Ge2TeS [Pc] was studied in DFT (PBE), where its volume equals 25.2 Å³/atom.
Within r2SCAN meta-GGA, PbV2O6 [Pnma] is found to have a volume of 12.7 Å³/atom.